DFT results

With DFT (r2SCAN), we obtain for Ni3Pd2In8 (space group Cmmm) a width of hyperbolic range of 0.00 eV and a mean interband ε2 from 800 to 2500 nm of 27.
With DFT (r2SCAN), we obtain for Ca3Ag2Al (space group P4/mmm) a width of hyperbolic range of 0.00 eV and a mean interband ε2 from 800 to 2500 nm of 22.
With DFT (r2SCAN), we obtain for Y6RhGa2 (space group #189) a width of hyperbolic range of 0.00 eV and a mean interband ε2 from 800 to 2500 nm of 45.
With DFT (r2SCAN), we obtain for Sc3Ag (space group #74) a width of hyperbolic range of 0.00 eV and a mean interband ε2 from 800 to 2500 nm of 34.
Calculations on MnFeAl (space group #129) with DFT (r2SCAN) yield a width of hyperbolic range of 0.00 eV and a mean interband ε2 from 800 to 2500 nm of 42.
With DFT (r2SCAN), we obtain for Pt2InGe (space group #59) a width of hyperbolic range of 0.29 eV and a mean interband ε2 from 800 to 2500 nm of 25.
With DFT (r2SCAN), we obtain for Ca2Pt3ZnGe4 (space group #115) a width of hyperbolic range of 0.00 eV and a mean interband ε2 from 800 to 2500 nm of 30.
With DFT (r2SCAN), we obtain for Ni3Cu (space group #12) a width of hyperbolic range of 0.00 eV and a mean interband ε2 from 800 to 2500 nm of 42.
With DFT (r2SCAN), we obtain for LuPdZn (space group P-62m) a width of hyperbolic range of 0.00 eV and a mean interband ε2 from 800 to 2500 nm of 53.
With DFT (r2SCAN), we obtain for VMoCoPt (space group #47) a width of hyperbolic range of 0.00 eV and a mean interband ε2 from 800 to 2500 nm of 56.
Calculations on Rh8Ir2Pt (space group #12) with DFT (r2SCAN) yield a width of hyperbolic range of 0.00 eV and a mean interband ε2 from 800 to 2500 nm of 72.
With DFT (r2SCAN), we obtain for Ca2Pt2Ga3Sn (space group #8) a width of hyperbolic range of 0.00 eV and a mean interband ε2 from 800 to 2500 nm of 29.
With DFT (r2SCAN), we obtain for Mg3Zn2Ga9 (space group #71) a width of hyperbolic range of 0.00 eV and a mean interband ε2 from 800 to 2500 nm of 69.
With DFT (r2SCAN), we obtain for Y2ZrAg (space group P4/mmm) a width of hyperbolic range of 0.00 eV and a mean interband ε2 from 800 to 2500 nm of 38.
With DFT (r2SCAN), we obtain for Ca2Pd6BAs (space group Pmmn) a width of hyperbolic range of 0.00 eV and a mean interband ε2 from 800 to 2500 nm of 36.
Calculations on Mg3Pt2Sn (space group #26) with DFT (r2SCAN) yield a width of hyperbolic range of 0.00 eV and a mean interband ε2 from 800 to 2500 nm of 54.
Calculations on ScZr2Au (space group #99) with DFT (r2SCAN) yield a width of hyperbolic range of 0.00 eV and a mean interband ε2 from 800 to 2500 nm of 45.
Calculations on Mg5PdPt4 (space group #123) with DFT (r2SCAN) yield a width of hyperbolic range of 0.00 eV and a mean interband ε2 from 800 to 2500 nm of 22.
Calculations on SrCuZnAl (space group R3m) with DFT (r2SCAN) yield a width of hyperbolic range of 0.00 eV and a mean interband ε2 from 800 to 2500 nm of 20.
With DFT (r2SCAN), we obtain for Nb2Ni9Au (space group #123) a width of hyperbolic range of 0.00 eV and a mean interband ε2 from 800 to 2500 nm of 56.
Calculations on Pt12CuIn3 (space group #123) with DFT (r2SCAN) yield a width of hyperbolic range of 0.00 eV and a mean interband ε2 from 800 to 2500 nm of 45.
With DFT (r2SCAN), we obtain for SrPd9Pt3 (space group #12) a width of hyperbolic range of 0.00 eV and a mean interband ε2 from 800 to 2500 nm of 57.
With DFT (r2SCAN), we obtain for LaPt3Si (space group #99) a width of hyperbolic range of 0.00 eV and a mean interband ε2 from 800 to 2500 nm of 34.
Calculations on Au5Ga2Ge2 (space group #12) with DFT (r2SCAN) yield a width of hyperbolic range of 0.00 eV and a mean interband ε2 from 800 to 2500 nm of 58.
Calculations on Ru2MnAl (space group #123) with DFT (r2SCAN) yield a width of hyperbolic range of 0.00 eV and a mean interband ε2 from 800 to 2500 nm of 36.
Calculations on BaPt2In2 (space group I4/mmm) with DFT (r2SCAN) yield a width of hyperbolic range of 0.00 eV and a mean interband ε2 from 800 to 2500 nm of 34.
With DFT (r2SCAN), we obtain for Ba2LaAu (space group P4mm) a width of hyperbolic range of 0.00 eV and a mean interband ε2 from 800 to 2500 nm of 30.
With DFT (r2SCAN), we obtain for Ta5Cu (space group C2/m) a width of hyperbolic range of 0.00 eV and a mean interband ε2 from 800 to 2500 nm of 53.
Calculations on CaZnGa4 (space group #63) with DFT (r2SCAN) yield a width of hyperbolic range of 0.00 eV and a mean interband ε2 from 800 to 2500 nm of 73.
With DFT (r2SCAN), we obtain for La3Pd4Si4 (space group #71) a width of hyperbolic range of 0.00 eV and a mean interband ε2 from 800 to 2500 nm of 33.
Calculations on TiMo3 (space group #11) with DFT (r2SCAN) yield a width of hyperbolic range of 0.00 eV and a mean interband ε2 from 800 to 2500 nm of 57.
With DFT (r2SCAN), we obtain for LaHg2 (space group #191) a width of hyperbolic range of 0.00 eV and a mean interband ε2 from 800 to 2500 nm of 30.